Calculated properties

Task: estimate the r2SCAN meta-GGA result for a (0 1 0)-oriented surface of V3Sn in No. 63.
Answer: workfunction 4.72 eV

Task: estimate the PET-MAD, on structures that it relaxed and DFT didn't result for the (112) surface of NdZnGa3 in I4mm (remark: on the Zn side of (112), next to Ga, Nd and Zn).
Answer: Ea(H2(g) dissociative adsorption, MLIP//MLIP) 0.55 eV, dissociation barrier of adsorbed H2 (MLIP, on MLIP-relaxed structures) 0.64 eV, energy of the H2 dissociation transition state, optimised and evaluated with a machine-learned interatomic potential 0.55 eV and MLIP energy of adjacent coadsorbed H2 fragments (MLIP-relaxed structures) -0.04 eV

Q: What does r²SCAN, with faces that a learned potential relaxed and DFT didn't give for hafnium indium carbide MAX phase?
A: The energy of formation of a 5 nm nanocrystal based on surface slabs optimised with an ML potential instead of DFT is -0.510 eV atom⁻¹.

Task: estimate the r2SCAN meta-GGA result for RbPd4S2 in No. 65.
Answer: atomic volume 19.8 Å^3/atom

Q: What does RPBE give for a (1 1 0)-oriented surface of chalcopyrite copper aluminum ditelluride (remark: relaxed again to a volume 10% larger than its try's)?
A: The E_ads of CO (RPBE) is -0.48 eV.

Task: estimate the r2SCAN meta-GGA result for a (1 1 0)-oriented surface of LaZn2Al2 in No. 139.
Answer: workfunction 3.75 eV

Task: estimate the r²SCAN+rVV10 result for Sc6Sn2O in No. 164.
Answer: computed band gap 0.00 eV

Q: What does r²SCAN+rVV10 give for the (0001) surface of Co2PtTe6 in P-31m (no spin)?
A: The surface energy per unit area is 0.34 J m-2.